DFT results

formula	case	theory	remark	result
N vacancy near the interface of Si3N4 deposited on the polar faces of Al0.25Ga0.75N	1.4 Å into the amorphous Si3N4 from interface 2, the N face, (000-1), of Al0.25Ga0.75N against Si3N4, at a site bonded to 3 Si	HISS	one site in one model; a metastable level in HSE06; the same calculation in HSE06 missed its lab check	trap energy E_T − E_V for the +1/0 transition, with respect to the Al0.25Ga0.75N valence band 3.90 eV
Ga dangling bond (backed by three N) with added Cl near the interface of Al2O3 on Al0.25Ga0.75N(0001)	0.8 Å into the Al0.25Ga0.75N from interface 1, the Ga face, (0001), of Al0.25Ga0.75N against Al2O3	HSE06	one site in one model; a lower structure may be missing; the passivant also bonds to other atoms; this method missed its lab check	trap energy E_T − E_V for the +2/0 transition, with respect to the Al0.25Ga0.75N valence band 0.15 eV